DFT results

## the gas-phase dissociation ZrCl3(SMe) → ZrCl2(SMe) + Cl
ωB97M-V//ωB97X-D3(BJ) results
remark: not checked against measurements
bond dissociation energy at 0 K: 4.97 eV

## gas-phase dissociation AlCl(NMe2) → Al(NMe2) + Cl
r2SCAN-D4//ωB97X-D3(BJ) results
remark: not checked against measurements
bond dissociation energy at 0 K: 3.63 eV

## the gas-phase dissociation tmeda → (CH3)2NCHCH2N(CH3)2 + H, parent molecule: tetramethylethylenediamine
ωB97M-V//ωB97X-D3(BJ) results
remark: not checked against measurements
bond dissociation energy at 0 K: 3.76 eV

## gas-phase dissociation ZnEt(OSiH3) → Zn(OSiH3) + C2H5
B2GP-PLYP-D3(BJ)//ωB97X-D3(BJ) results
remark: not checked against measurements
bond dissociation energy at 0 K: 2.95 eV

## gas-phase dissociation TaF5(PMe3) → TaF4(PMe3) + F
ωB97M-V//ωB97X-D3(BJ) results
remark: not checked against measurements
bond dissociation energy at 0 K: 6.20 eV

## gas-phase dissociation MnCp → Mn + Cp
ωB97M-V//ωB97X-D3(BJ) results
remark: not checked against measurements
bond dissociation energy at 0 K: 2.19 eV

## gas-phase dissociation HfCl3(OMe) → HfCl2(OMe) + Cl
CCSD(T)//ωB97X-D3(BJ) results
remark: not checked against measurements
bond dissociation energy at 0 K: 5.27 eV

## gas-phase dissociation Zn(iBu) → Zn + iBu
CCSD(T)//ωB97X-D3(BJ) results
remark: not checked against measurements
bond dissociation energy at 0 K: 0.65 eV

## gas-phase dissociation GeH2Me2 → GeH2Me + CH3
r2SCAN-D4//ωB97X-D3(BJ) results
remark: not checked against measurements
bond dissociation energy at 0 K: 3.10 eV

## gas-phase dissociation La(tBu)Cl2 → LaCl2 + tBu
ωB97M-V//ωB97X-D3(BJ) results
remark: not checked against measurements
bond dissociation energy at 0 K: 2.58 eV

## dissociation of TaCl3Br2 into TaCl3Br and Br in the gas phase
B2GP-PLYP-D3(BJ)//ωB97X-D3(BJ) results
remark: not checked against measurements
bond dissociation energy at 0 K: 3.10 eV

## fragmentation of YI into yttrium and iodine atoms in the vapor phase
r2SCAN-D4//ωB97X-D3(BJ) results
remark: not checked against measurements; includes a large, rough spin-orbit shift; an atom's spin-orbit lowering may be too small
bond dissociation energy at 0 K: 3.41 eV

## gas-phase dissociation ReO(NMe2) → ReO + NMe2
r2SCAN-D4//ωB97X-D3(BJ) results
remark: not checked against measurements; a ground state's spin is unsure; lacks the spin-orbit correction
bond dissociation energy at 0 K: 4.02 eV

## dissociation of MoH2Cl4 into MoHCl4 and H in the gas phase
ωB97M-V//ωB97X-D3(BJ) results
remark: not checked against measurements; the neutral has a lower form
bond dissociation energy at 0 K: 1.41 eV

## gas-phase dissociation BMe(OH2) → BMe + H2O
CCSD(T)//ωB97X-D3(BJ) results
remark: not checked against measurements
bond dissociation energy at 0 K: 0.16 eV

## the gas-phase dissociation Hf(OMe)4 → Hf(OMe)3 + OCH3
r2SCAN-D4//ωB97X-D3(BJ) results
remark: not checked against measurements
bond dissociation energy at 0 K: 4.85 eV

## removal of H2O from gaseous SnCl2(OH2) to leave SnCl2
PBE0-D3(BJ)//ωB97X-D3(BJ) results
remark: not checked against measurements
bond dissociation energy at 0 K: 0.64 eV

## dissociation of SnH2(NH3) into SnH(NH3) and H in the gas phase
ωB97M-V//ωB97X-D3(BJ) results
remark: not checked against measurements
bond dissociation energy at 0 K: 2.77 eV

## gas-phase dissociation TeCl(NMe2) → Te(NMe2) + Cl
CCSD(T)//ωB97X-D3(BJ) results
remark: not checked against measurements
bond dissociation energy at 0 K: 2.74 eV

## the gas-phase dissociation SnCl2(OH)2 → SnCl(OH)2 + Cl
ωB97M-V//ωB97X-D3(BJ) results
remark: not checked against measurements
bond dissociation energy at 0 K: 3.66 eV

## dissociation of FeO(OH)2 into Fe(OH)2 and O in the gas phase
ωB97M-V//ωB97X-D3(BJ) results
remark: not checked against measurements; unsure, as CCSD(T) disagrees; the double hybrid and the other functionals disagree
bond dissociation energy at 0 K: 2.48 eV

## gas-phase dissociation InMe(AsH3) → In(AsH3) + CH3
B2GP-PLYP-D3(BJ)//ωB97X-D3(BJ) results
remark: not checked against measurements
bond dissociation energy at 0 K: 2.23 eV

## gas-phase dissociation GaMe2(NH3) → GaMe2 + NH3
CCSD(T)//ωB97X-D3(BJ) results
remark: not checked against measurements
bond dissociation energy at 0 K: 0.59 eV

## gas-phase dissociation Bi(vinyl)3 → Bi(vinyl)2 + C2H3
PBE0-D3(BJ)//ωB97X-D3(BJ) results
remark: not checked against measurements
bond dissociation energy at 0 K: 2.32 eV

## the gas-phase dissociation SnH(SiH3) → Sn(SiH3) + H
B2GP-PLYP-D3(BJ)//ωB97X-D3(BJ) results
remark: not checked against measurements
bond dissociation energy at 0 K: 2.47 eV

## the gas-phase dissociation Ti(SiMe3)Cl3 → Ti(SiMe3)Cl2 + Cl
PBE0-D3(BJ)//ωB97X-D3(BJ) results
remark: not checked against measurements
bond dissociation energy at 0 K: 4.44 eV

## dissociation of SiOI2 into SiOI and I in the gas phase
CCSD(T)//ωB97X-D3(BJ) results
remark: not checked against measurements
bond dissociation energy at 0 K: 2.64 eV

## gas-phase dissociation RhCp(N2) → Rh(N2) + Cp
PBE0-D3(BJ)//ωB97X-D3(BJ) results
remark: not checked against measurements; a ground state's spin is unsure
bond dissociation energy at 0 K: 3.12 eV

## gas-phase dissociation AlH(iPr) → AlH + iPr
B2GP-PLYP-D3(BJ)//ωB97X-D3(BJ) results
remark: not checked against measurements
bond dissociation energy at 0 K: 1.53 eV

## separation of gas-phase Ga(AsH3) into neutral Ga and AsH3 fragments
r2SCAN-D4//ωB97X-D3(BJ) results
remark: not checked against measurements
bond dissociation energy at 0 K: 0.27 eV

## fragmentation of GeBr into germanium and bromine atoms in the vapor phase
PBE0-D3(BJ)//ωB97X-D3(BJ) results
remark: not checked against measurements; an atom's spin-orbit lowering may be too small
bond dissociation energy at 0 K: 3.57 eV

## the gas-phase dissociation ZrCpF3 → ZrCpF2 + F
B2GP-PLYP-D3(BJ)//ωB97X-D3(BJ) results
remark: not checked against measurements
bond dissociation energy at 0 K: 6.44 eV